Computed values

HSE06 on r2SCAN geometries gives an In atom (bonded to 5 O and 1 H; to 5 O without the defect; 1.97 Å from the defect) at interstitial H (charge -1; as H on metal; nearest metals Ga at 1.8 Å, In at 2.0 Å, Ga at 2.9 Å, In at 2.9 Å and In at 3.0 Å) in amorphous InGaZnO4 (remark: such values missed their lab check, which had only other elements; a learned potential made the glass; usually not the lowest form at this charge) a C_Q(¹¹⁵In) of -237 MHz.